Crystal & Space group & Case & Functional & Remark & Result \\
\hline
NiPdP & P-62m & r2SCAN structure & r2SCAN+SOC + Boltzmann transport with a constant mean free path & not checked against measurements & orbital contribution to the transverse MR ratio (3-axis avg., B·λ = 100 T·nm) 1.9 %; orbital contribution to the transverse MR ratio (3-axis avg., B·λ = 1000 T·nm) 50 %; three-axis-averaged longitudinal orbital magnetoresistance at Bλ = 100 T·nm 0.99 %; three-axis-averaged longitudinal orbital magnetoresistance at Bλ = 1000 T·nm 20 % \\
substrate-free 1L 2H-MoS2 with one P adatom & - & - & rev-vdW-DF2 & the same atoms are lower as another defect; not checked against measurements & formation energy when neutral (from black P) 2.72 eV \\
gaseous [TaF5]2 & - & name: tantalum pentafluoride dimer & ωB97M-V//ωB97X-D3(BJ) & not checked against measurements; probably too low, as the hole spreads too widely & ionisation energy (vertical) 15.03 eV \\
Ru(C5H7O2)3 adsorbed on the (10-11) facet of Ru & - & acac: acetylacetonate & optB88-vdW//rev-vdW-DF2 & the same calculation in rev-vdW-DF2 missed its lab check; close to its periodic image, so may depend on the cell's size & adsorption energy (negative values indicate binding) -5.32 eV; formation energy referenced to solid Ru and gas-phase CH4, H2O and H2 11.10 eV \\
gaseous MoF3Cl⁺ & - & doublet, cation of: chlorotrifluoromolybdenum & ωB97X-D3(BJ) & - & ZPE 0.234 eV; lowest harmonic vibrational wavenumber 121 1/cm; largest harmonic wavenumber 838 1/cm \\
SrTiO3 (perovskite, 4 f.u.) with N-for-O substitution (×2) and O vacancy (×1) & - & most stable configuration found, fully relaxed, P1 symmetry, pseudocubic a ≤ b ≤ c & r2SCAN+rVV10 & this method missed its lab check; the cell is polar, so this may be a frozen ferroelectric's response; omits the quantum motion that keeps real SrTiO3 non-polar & frequency of the soft mode polarized along a 168 1/cm; b-axis soft-mode frequency 86 1/cm; ω_soft (E ∥ c) 86 1/cm; proportion of the ionic dielectric response along a arising from the soft phonon 0.14; soft-mode fraction of the ionic dielectric constant along b 0.15; relative contribution of the soft mode to the lattice dielectric constant along c 0.17 \\
H interstitial near the amorphous HfO2/amorphous In2O3 interface & - & d = 6.8 Å from interface 2 into a-In2O3, bonding: 1 O (q = +1), 2 In (q = -1), E_F = VBM of a-In2O3, reference: molecular H2 & HSE & one site in one model; not converged with the cell's size; not checked against measurements & formation energy (q = 0) 2.48 eV \\
first transition state in the aqueous cleavage of the Sn-O bond of Sn(OH)3-OIn(OH)2(H2O) (a cluster model of an oxide of In, Ga, Zn or Sn, such as IGZO or ITO) by HCl & - & 3 further explicit waters, etchant at 1 mol/L, its parts already together, a path on which the metal first binds the new group; at this point: Sn-Cl forms & ωB97M-V/SMD//B3LYP-D4 & - & Sn-O Wiberg bond order (bond to the leaving group) 0.41; IAO-derived charge of the tin center 1.93 e; IAO partial charge of the leaving oxygen atom -0.87 e; Sn-Cl Wiberg bond order (forming bond) 0.14 \\
oxygen vacancy in amorphous indium–gallium–zinc oxide (In:Ga:Zn atomic ratio 2:1:2) & - & - & DD-PBE0 & a learned potential made the glass; not checked against measurements; in r2SCAN it would probably ionise first at most sites; a larger cell would probably lower r2SCAN's barrier at most sites & SD over sites of the lowest one-hop vacancy diffusion barrier, charge state 0 0.52 eV \\
W(110) (clean surface) & - & (diisopropylamino)silane adsorbed on a full inhibitor layer of (dimethylamino)trimethylsilane (bound by SiMe3(NMe2) → SiC5H14N* + ½ H2; 2.0 per nm²), A = 1.48 nm² per cell & optB88-vdW//r2SCAN+rVV10 & not checked against measurements; the inhibitors move aside, over an unknown barrier & adsorption energy for molecular (undissociated) adsorption, negative if favorable -1.03 eV \\
Ga (single atom) / free-standing pristine 1L GaS & - & - & rev-vdW-DF2 on r2SCAN+rVV10 geometries & not checked against measurements & penetration barrier through the sheet from the landing site 2.05 eV \\
gas-phase ion-pair formation e⁻ + ZnMe(CH2Ph) → Zn(CH2Ph)⁺ + CH3⁻ + e⁻ & - & - & r2SCAN-D4//ωB97X-D3(BJ) & not checked against measurements & thermochemical threshold E_th(0 K) 9.68 eV \\
amorphous In-Ga-Zn-O (In:Ga:Zn = 1:1:2) & - & Zn atom (bonded to 4 O; 3.95 Å from the defect) at an O vacancy (charge 0; the missing O was bonded to 1 In and 2 Ga; nearest metals Ga at 1.5 Å, Ga at 1.6 Å, In at 2.3 Å, Zn at 3.1 Å and Ga at 3.4 Å) & r²SCAN & such values missed their lab check; a learned potential made the glass & QCC C_Q for Zn-67 -25.7 MHz; η_Q 0.33 \\
the reaction Ir(CH2CHCH)(CO)3* → Ir(CO)3* + CH2CHCH* on Al/Ir-terminated IrAl(110) & - & - & rev-vdW-DF2 & this method missed its lab check & energy barrier for the surface reaction from the adsorbed initial state 0.34 eV \\
CH3CH(CH3)OH adsorbed on Al-terminated Al3Ti(110) & - & - & rev-vdW-DF2 & - & nearest surface Al distance from adsorbate O 2.00 angstrom; C-C bond length of the adsorbed species 1.51 angstrom; C-O bond length of the adsorbed species 1.48 angstrom \\
gaseous dichlorodioxotungsten (WO2Cl2) & - & W atom (bonded to 2 O and 2 Cl), isolated molecule & r2SCAN on r2SCAN+rVV10 geometries & - & ground-state QTAIM charge of W 2.59 e; final-state partial charge on W from Bader analysis, including the charge of the core hole 2.42 e \\
dissociative electron attachment to gas-phase GeH3(SH) yielding GeH2(SH)⁻ + H & - & - & CCSD(T)//ωB97X-D3(BJ) & not checked against measurements & thermochemical threshold E_th(0 K) 1.41 eV \\
gas-phase reaction H2O + SiCl(OSiH3)3 → HCl + Si(OH)(OSiH3)3 & - & second reactant: a molecular model of a chloride; surface modeled: silica & ωB97X-D3(BJ) & - & ΔS of reaction at 1 bar and 298 K -7.2 J/(mol K); vibrational zero-point term in Δ_rH -4.9 kJ/mol \\
SiH3SiH2 adsorbed on Mo(110) precovered with 7.1 F per nm² & - & 1.12 nm² cell & RPBE//rev-vdW-DF2 & the same calculation in rev-vdW-DF2 missed its lab check on clean surfaces; the layer rearranges into a higher form than its reference, and a lower one may exist; an adsorbate has partly split & reaction energy of formation from gaseous SiH4 and gaseous H2 -1.79 eV; E_ads − E_ads(clean surface), positive if weaker -0.20 eV \\
vitreous La2Si2O7 & - & reaction La-O + HF → La-F + H-O of one molecule with one La-O bond, one reaction site selected for a low transition state, bond length 2.38 Å, 6 O on the attacked La, 1 Si and 2 La on the leaving O, angles to that bond at O of 105° and 138° & r2SCAN+rVV10 & a learned potential made the glass; other bonds change too; the molecule falls apart with no barrier; the attacked bond doesn't fully break & ZPVE contribution to the reaction energy ΔE_r (w.r.t. the gas-phase reactant and guest-free glass) 0.08 eV \\
Se substitutional at the Te site of freestanding single-layer 2H-MoTe2 & - & - & rev-vdW-DF2 & a lower bound, as the guest's own compounds aren't counted; not checked against measurements & ΔH_f(q = 0), Mo-rich, Se referenced to its elemental solid -0.87 eV; ΔH_f(q = 0), Te-rich, Se referenced to its elemental solid -0.60 eV \\
bare C54-TiSi2(001) & - & surface Si atom (bonded to H, Si and 4 Ti; level with the adsorbate-free surface's top heavy atom) beside reacted AsH3 (split into AsH2 (on Si and Ti) and H (on Si and Ti)), coverage 0.64 per nm² & r2SCAN ΔSCF on r2SCAN+rVV10 geometries & its lab check passed, but had no case like this; the thin slab distorts; the surface is metastable, as it has a lower form; other products may be lower & Si 2p3/2 core-level binding energy (CLBE, Fermi-level reference, aligned to one measured peak) 99.46 eV; Si 2p3/2 core-level shift with respect to the substrate line 0.48 eV; Si 2p3/2 XPS shift due to initial-state effects, measured from the substrate's own peak 0.58 eV; screening component of the substrate-referenced silicon 2p3/2 binding-energy shift -0.10 eV \\
alpha-Al2O3 & R-3c & N on O's site next to a vacancy of Al, charge -3, spin 1/2, about C1 symmetry, nucleus: O with 4 Al at 1.83 to 1.97 Å, 2.67 Å from the atom with the most spin & HSE & - & N_p↑ − N_p↓ in the atom's PAW sphere 0.012 electrons \\
hydroxylated α-cristobalite SiO2(101) (4.9 OH/nm², single silanols) & - & etch step (*CH2)(*O)2SiF + HF(g) + HF(g) → (*CH2)(*O)SiF2 + *OH + HF(g) (HF breaking the Si-O back bond, with a second HF as the proton's relay; CH2 in place of one of the site's O neighbours), simulation cell of 1.63 nm² & HSE06-D3(BJ)//r2SCAN+rVV10 with a CCSD(T) cluster correction & not checked against measurements & co-adsorption energy of the two reactant molecules (negative if bound) -1.24 eV; E_rxn (non-interacting products minus non-interacting reactants) 0.22 eV; reaction energy from separated reactants to adsorbed products -0.26 eV \\
beta-Ga2O3 & C2/m & H on O's site, on the 4i site with 3 Ga neighbours at a mean 1.87 Å & DD-RSH-CAM & this charge state isn't settled & H–Ga nearest-neighbour bond length for charge +1 1.74 angstrom; off-centre displacement of the H atom at charge +1 0.32 angstrom; H–Ga nearest-neighbour bond length for charge -1 1.53 angstrom; off-centre displacement of the H atom at charge -1 0.78 angstrom \\
Al adatom on a C15 Al2La(331) slab terminated by La atoms & - & bulk-terminated, minimum-surface-energy termination & RPBE & not checked against measurements; this ideal face wouldn't be stable in equilibrium & E_form^eff (T = 300 °C, vs. bulk crystal at exact stoichiometry) -0.07 eV \\
gas-phase DI channel e⁻ + InCl(NH2)2 → 2e⁻ + In(NH2)2⁺ + Cl & - & - & CCSD(T)//ωB97X-D3(BJ) & not checked against measurements & thermochemical threshold E_th(0 K) 10.75 eV \\
gaseous TaH3⁻ & - & quartet, anion of: tantalum trihydride & ωB97X-D3(BJ) & - & Ta–H distance (center to ligand) 1.860 angstrom; H–Ta–H angle 113 ° \\
clean Si(001)-2×1 at an in-plane strain of −3.0% & - & reaction Sn (second layer) + Si (top layer) → Sn (top layer) + Si (second layer) (direct exchange between the top two layers; the two bonded atoms swap places directly, with no adatom or vacancy to help), A = 2.22 nm² per surface cell & r2SCAN+rVV10 & not checked against measurements & barrier height 0.93 eV; barrier for the reverse reaction 1.76 eV \\
orthorhombic NiBi3 & Pnma, no. 62 & relaxed using the r2SCAN functional, b the shortest axis and c the longest & HSE06 + Boltzmann transport with a constant mean free path & not checked against measurements; without dispersion, so weakly bound layers or chains may lie too far apart & orbital contribution to the transverse MR ratio (3-axis avg., B·λ = 100 T·nm) 3.5 %; orbital contribution to the transverse MR ratio (3-axis avg., B·λ = 1000 T·nm) 77 %; three-axis-averaged longitudinal orbital magnetoresistance at Bλ = 100 T·nm 1.6 %; three-axis-averaged longitudinal orbital magnetoresistance at Bλ = 1000 T·nm 25 % \\
CH3CH(CH3)NC(CH3)NC(CH2)CH3(ads) → CH3CH(CH2)NC(CH3)NC(CH2)CH3(ads) + H(ads) on the Cu(111) surface & - & - & harmonic transition-state theory on RPBE//rev-vdW-DF2 & - & decadic logarithm of the forward rate coefficient in s⁻¹ at 200 °C -3.1; decadic logarithm of the forward rate coefficient in s⁻¹ at 300 °C -0.4; decadic logarithm of the forward rate coefficient in s⁻¹ at 400 °C 1.5; log10 of the reverse rate coefficient in s⁻¹ per surface site at 300 °C, for unit coverages of the reacting species 7.1 \\
gas-phase protolysis ScCp3 + HCOOH → Sc(HCOO)Cp2 + CpH & - & - & ωB97X-D3(BJ) & - & r(Sc–O) for the bond formed in the first product 2.19 angstrom; Mayer bond order of the first product's new scandium–oxygen bond 1.07; q_Sc (Hirshfeld, product 1) 0.45 e; new H–C bond length in the second product 1.11 angstrom; Mayer bond order of the new H-C bond in the second product 0.92 \\